Computed values

Compound; Space group; System; Theory; Remark; Result
cubic carborundum (SiC); F-43m, cubic; in tension along [211], other stresses relaxed; DFT (r2SCAN); -; "stored elastic energy at 15% elongation 283.3 meV/atom; stored elastic energy at 17.5% elongation 363.1 meV/atom; stored elastic energy at 18.8% elongation 402.6 meV/atom; stored elastic energy at 20% elongation 440.5 meV/atom"
low-cristobalite SiO₂(101) (single-silanol coverage: 4.9 nm⁻²); -; "band of the O-H stretch of hydrogen-bonded OH bonded to Si (the 2nd highest in wavenumber of 3 such; one mode per cell) at the reacting site after the step O-H* + Si(nPr)(OMe)3 → O-Si(OMe)3* + C3H8, 1.6 nm² cell"; rev-vdW-DF2; "such values missed their lab check in r2SCAN+rVV10; the product may have lower forms"; ν̃_harm 3431 cm-1
In-Zn-O in the amorphous phase (In:Zn at. ratio 1:3); -; "O atom (of a hydroxyl; neighbours Zn at 1.99 Å (which has 4 O), In at 2.35 Å (6 O), Zn at 2.42 Å (5 O); H at 0.968 Å; 0.97 Å from the defect) at interstitial H (charge -1; as a hydroxyl; nearest metals Zn at 2.4 Å, Zn at 2.7 Å, Zn at 2.7 Å, In at 2.8 Å and In at 2.9 Å)"; HSE06 ΔSCF on r2SCAN geometries; "a learned potential made the glass; it may ionize in a larger cell; metals trap two of the electrons, and in HSE06 such forms are almost never as stable as charge +1; includes a lasting rearrangement of the glass; without the cell's charged background, about 0.2 eV higher per unit of positive charge"; O 1s XPS binding energy shift vs. the mean over O atoms in the defect-free film 0.91 eV
Li at the Σ3 (111)[1-10] symmetric tilt grain boundary in fcc Cu; -; one solute atom per 0.66 nm²; RPBE; only its sign in r2SCAN was checked against measurements; Rice-Wang embrittlement energy per solute atom, signed negative for embrittlers and positive for cohesion enhancers, solute at its lowest-energy site on either fracture surface -0.36 eV
a bilayer of GaSe-type GaInS2 (S-Ga-In-S from the bottom) in AbbA CaaC stacking; -; sites lettered from the bottom, anions in capitals; HSE06 on r2SCAN+rVV10 geometries; not checked against measurements; "vacuum-aligned VBM (upper-side vacuum as zero, at 0.21 of the Γ-to-K path) -6.985 eV; layer-projected weight of the valence band maximum (VBM) on layer 1 from the bottom 22 %; layer-projected weight of the valence band maximum (VBM) on layer 2 from the bottom 78 %; conduction band edge at Γ with respect to the vacuum level above the slab -4.667 eV; fraction of the CBM probability density in layer 1 from the bottom 86 %; fraction of the CBM probability density in layer 2 from the bottom 14 %"
product complex of the gas-phase abstraction Sc(N(CH3)2)3 + NH2 → Sc(CH3NCH2)(N(CH3)2)2 + NH3; -; doublet; PBE0-D3(BJ)//ωB97X-D3(BJ); not checked against measurements; enthalpy at 298 K with respect to the infinitely separated reactants -196.9 kJ mol⁻¹
the reaction CH3C(O)CHC(CH2)O* → CH3CCHC(CH2)O* + O* on Ni/Si-terminated NiSi(010) (axes b < a < c); -; -; r2SCAN+rVV10//rev-vdW-DF2; not checked against measurements; reaction energy relative to isolated adsorbed species, without coadsorbate interactions -0.81 eV
clean (111) surface of iridium; -; band of the antisymmetric Ir-O stretch of O bonded to three Ir (2 modes per cell) at the reacting site after the step MoO2Cl2 → MoOCl2* + O*, 1.0 nm² cell; rev-vdW-DF2; "not checked against measurements; the product may have lower forms"; IR intensity per cell with the field normal to the surface 0.3 km/mol
amorphous Si₃N₄ with surface concentrations [F] = 4.3 nm⁻² and [NH] = 4.3 nm⁻²; -; "etch step (*N)SiF3 + HF(g) + HF(g) → *NH + HF(g) + SiF4(g) (HF breaking the last Si-N back bond, with a second HF as the proton's relay; once the site has reacted with 2 HF), at the Si that starts bonded to F at 1.57, F at 1.57, F at 1.58 and N at 1.68 Å, whose 1.68 Å bond breaks, 1.16 nm² cell"; RPBE//r2SCAN+rVV10; "r2SCAN+rVV10 missed its lab check on barriers; a higher saddle may lie on the way; a proton is already shared or passed in the adsorbed state; its edge-sharing tetrahedra may be unusually reactive; one patch of a glass that a learned potential made; one site of one small amorphous model; the reference surface relaxed to a lower form; the surface is metastable, as it has a lower form"; forward barrier from the adsorbed state 1.43 eV
A-type lanthanum(III) oxide; -; Y_La center, charge +1, spin 1/2, about C1 symmetry, nucleus: La with 7 O at 2.33 to 2.80 Å, 2.8 Å from the atom with the most spin; hybrid DFT (HSE06); -; "site spin magnetisation (Voronoi-cell integration) -0.005 electrons; p contribution to the site's PAW-sphere spin magnetisation -0.001 electrons; integrated d spin density inside the atomic PAW sphere -0.002 electrons"
gas-phase protolysis Ti(N(CH3)2)2Cl2 + HCOOH → Ti(N(CH3)2)2(HCOO)Cl + HCl; -; -; ωB97X-D3(BJ); -; "Ti–Cl bond distance (reacting bond, first reactant) 2.23 angstrom; first-reactant Mayer bond order for the Ti–Cl bond that undergoes reaction 1.03; atomic charge of Ti in the first reactant from Hirshfeld population analysis 0.45 e; second reactant's reacting H–O bond length 0.97 angstrom; MBO of the reacting H–O bond in reactant 2 0.95"
gaseous Zn(acac)2; -; name: bis(acetylacetonato)zinc; binary-encounter-Bethe (BEB) theory on G0W0 levels//ωB97X-D3(BJ); not checked against measurements; peak position of the electron-impact ionization cross section 86 eV
substitutional Li on the Zr site in amorphous Ru₅₀Zr₅₀; -; mean over sites; RPBE on r2SCAN geometries; "the same calculation in r2SCAN missed its lab check; a learned potential made the glass; some hops end in hardly any well; only 1 site gave a value; sites were chosen for an easy hop of the host's atom"; ΔQ relative to Zr self-diffusion (ΔEm − Eb, vacancy mechanism, Eb > 0 for attraction) -0.14 eV
bare GaN(10-10); -; "surface Ga atom (bonded to 3 N, and to N of the adsorbate; level with the adsorbate-free surface's top heavy atom; Ga-N 1.91 to 1.96 Å, Ga-adsorbate N 2.03 Å) beside the adsorbed product of the step NH3 → NH2* + H* (NH3 dissociates at a bond to H), coverage 1.01 per nm²"; r2SCAN on r2SCAN+rVV10 geometries; the product may have lower forms; "ground-state Bader charge of Ga 1.63 e; final-state partial charge on Ga from Bader analysis, including the charge of the core hole 1.92 e"
HfZrO4; Pc; N on O's site next to Ta on Hf's site, polar orthorhombic phase, Hf and Zr in alternate (001) planes, charge -1, spin 1/2, on the O site with 2 Hf and 2 Zr at a mean 2.19 Å, about C1 symmetry, nucleus: O with 1 Hf at 2.01 Å, 1 Ta at 2.14 Å and 1 Zr at 2.15 Å, 2.14 Å from the atom with the most spin; r2SCAN on HSE06 geometries; in a test radical the isotropic part was over 25% off the all-electron value; "isotropic ¹⁷O hyperfine constant A_iso -4.84 MHz; anisotropic ¹⁷O hyperfine coupling constant b (A∥ = a + 2b) -2.88 MHz"
hydroxylated m-HfO₂(-111) surface (OH coverage: 2.3 nm⁻² terminal, 2.3 nm⁻² bridging); -; band of the Hf-O stretch of OH bonded to Hf (one mode per cell) at the reacting site before the step O-H* + TiCl4 → O-TiCl3* + HCl, 1.3 nm² cell; rev-vdW-DF2; -; average bond length for the stretching mode 2.050 angstrom
diamond-cubic germanium; -; Bi_Ge-Al_Ge complex, in its lowest form at each charge; hybrid DFT (HSE06); -; "lowest principal elastic dipole moment at charge 0 (positive sign: defect expands the lattice) 7.5 eV; second-largest principal component of the elastic dipole tensor for charge state 0 (positive if the defect expands the lattice) 8.1 eV; largest principal value of the elastic dipole tensor in charge state 0 (positive for lattice expansion) 8.1 eV"
amorphous InGaZnO_x (In/Ga/Zn molar ratio 2/1/2); -; "In atom (neighbours O at 2.04, 2.06, 2.18, 2.19 and 2.22 Å; nearest metal Zn at 3.12 Å; 2.68 Å from the defect) at interstitial H (charge +1; as a hydroxyl; nearest metals Zn at 2.5 Å, In at 2.7 Å, Zn at 2.7 Å, In at 2.8 Å and In at 3.5 Å)"; r2SCAN ΔSCF; "not checked against measurements; a learned potential made the glass; includes a lasting rearrangement of the glass; without the cell's charged background, about 0.2 eV higher per unit of positive charge"; In 3d XPS binding energy shift vs. the mean over In atoms in the defect-free film 0.42 eV
the reaction HF* → F* + H* on Si-terminated PtSi(011) (axes b < a < c) precovered with 5.7 F per nm²; -; 1.58 nm² cell; harmonic transition-state theory on r2SCAN+rVV10//rev-vdW-DF2; "the same calculation in rev-vdW-DF2 missed its lab check on clean surfaces' barriers; the surface itself rearranges; counts from the reactant's rearranged layer; the top may be too high, as its layer is in a higher form than the reactant's"; log10 of the reactive sticking probability at 300 °C, assuming no blocking by the layer -9.8
amorphous In-Ga-Zn oxide (In:Ga:Zn = 3:2:1); -; "H atom (of a hydroxyl; nearest O at 1.000 and 1.67 Å; its O has Ga at 1.90 Å (which has 4 O), Zn at 2.00 Å (5 O)) at interstitial H (charge +1; as a hydroxyl; nearest metals Ga at 2.2 Å, Ga at 2.4 Å, Zn at 2.5 Å, In at 3.0 Å and In at 3.0 Å)"; LAK on r2SCAN geometries; "such values missed their lab check, which had only other elements; a learned potential made the glass"; "²H NMR quadrupolar coupling parameter C_Q 0.188 MHz; electric field gradient asymmetry parameter 0.15"
interstitial oxygen near the interface of SiO₂ with Si₀.₇₅Ge₀.₂₅(110) pseudomorphically strained to Si; -; 0.3 Å into the amorphous SiO2 from interface 1, bonded to 2 Si at charge 0, Fermi level at the VBM of Si0.75Ge0.25, against O2 molecules; hybrid DFT (HSE06); "one site in one model; the defect moves or rebonds away from this site; not checked against measurements"; defect formation energy E_f for q = 0 -3.33 eV
cubic ruthenium monoaluminide (RuAl); Pm-3m, cubic; randomly distributed W_Al substitutional defects, 11.8 per 100 lattice sites, or 24% of the Al sites; DFT-PBEsol; -; "root mean square deviation (RMSD) of atomic positions from the lattice sites 0.05 angstrom; peak principal strain w.r.t. the perfect crystal of equal volume, any cell, error up to 2 percentage points 0.1 %"
β-Ga₂O₃ (010) surface without adsorbates; -; "Cl atom (in Cl3Hf; bonded to Hf, and to Ga of the surface; one of 2 alike) of reacted HfCl4 (split into Cl3Hf (on Ga and O) and Cl (on Ga)), coverage 0.73 per nm²"; PBEsol ΔSCF on r2SCAN+rVV10 geometries; "its lab check passed, but had no case like this; the surface is metastable, as it has a lower form; other products may be lower"; Cl 2p3/2 core ionization energy (relative to the vacuum level of the surface with no adsorbate, calibrated using one experimental peak) 204.71 eV
amorphous InGaZnO_x (In/Ga/Zn molar ratio 5/1/6); -; In atom (bonded to 5 O at 2.09 to 2.19 Å), defect-free, quenched sample 5; LAK on r2SCAN geometries; "such values missed their lab check, which had only other elements; a learned potential made the glass"; ¹¹⁵In quadrupolar coupling constant C_Q 145 MHz
InAlP2; P-4m2; Sb on In's site; DD-RSH-CAM; -; "double donor level (2+/1+) above Ev 1.09 eV; double donor level (2+/1+) below Ec 1.28 eV; donor level (1+/0) above Ev 1.45 eV; donor level (1+/0) below Ec 0.92 eV"
amorphous GeSe; -; reaction Ge-Se + CH3OH → Ge-OCH3 + H-Se of one molecule with one Ge-Se bond, at one 2.4 Å bond picked as typical, with the attacked Ge bonded to 2 Se and 2 Ge, and the leaving Se to 2 Ge at an angle of 96° to the bond; r2SCAN on r2SCAN+rVV10 geometries; "barely checked against measurements; a learned potential made the glass; probably about 0.2 eV too low, to judge by coupled cluster on molecules"; "energy of the activated complex relative to the free gas and the bare glass 2.76 eV; reaction barrier measured from the molecule's most stable state beside the bond 3.10 eV"
wurtzite AlN with Sr on 4.17% of the cation sites and Ti on 4.17% of the cation sites; -; stress-free, one quasi-random Al44Sr2Ti2N48 cell, uniform polarization reversal through the layered hexagonal structure; DFT (r2SCAN); not checked against measurements; "ferroelectric switching barrier 248.9 meV per formula unit; energy of the switched state referenced to the as-built state, dopants staying on the same sites 8.4 meV per formula unit; half of the polarisation reversal 2P_s along the c-axis 130.3 μC/cm2"
Ir interstitial in a-HfAl₂O₅; -; Fermi level at mid-gap; DFT (r2SCAN); "not checked against measurements; a learned potential made the glass"; most stable charge state 1 e
initially clean W(110) with 4.7 Cl atoms added per nm²; -; recoil ejection of W from the surface, kick along the outward normal to the W atom, which has 10 W-W and 2 W-Cl bonds to the surface and lies 1.83 Å below the highest atom, 0.85 nm² cell at 0 K; RPBE on r2SCAN geometries; "the same calculation in r2SCAN missed its lab check on differences between elements' cohesive energies; the free atom's calculated spin isn't the real one's"; rigid dissociation energy for loss of neutral W (no atoms relaxed) 8.63 eV
zinc-blende ZnSe; F-43m; Cl on Se's site next to N on Se's site, charge 0, Cs symmetry, local vibrational mode: the 3rd highest of 4, mainly a stretch of Zn-N; RPBE at r2SCAN's lattice; -; harmonic vibrational frequency (64-site supercell, single k-point) 501 cm-1
zero-bias MIM junction of FE Hf₀.₅Zr₀.₅O₂(111) (Pca2_1) with Ru(0001) on both sides; -; 6 cation planes thick, ordered alloy, hcp Ru strained to fit the film, abrupt single-domain model, polarization counted from cubic fluorite, with Ta in place of the metal of the electrode's first plane at its top interface, polarized away from the top interface; LDA on r2SCAN+rVV10 geometries; "the same calculation in HSE06 missed its lab check; an electrode reconstructed"; "n-type Schottky barrier with polarisation pointing away from the interface 0.99 eV; conduction-band offset from the electrode Fermi level (P toward the interface) 1.69 eV; hole injection barrier at the electrode from which the polarization points away 2.97 eV; p-type SBH (polarization into the interface) 2.27 eV"
aqueous-phase scission of the silicon–oxygen bond in SiF₃-OSi(OH)₃ (a molecular model for SiO₂) by HF; -; 4 further explicit waters, etchant at 1 mol/L, associative path; PBE0-D3(BJ)/SMD//B3LYP-D4; "this method missed its lab check; in ωB97M-V/SMD it lies below a neighboring minimum, so is no barrier from that side"; TS3 free energy referenced to the free reactants (H transfer, 25 °C) 4.2 kJ mol⁻¹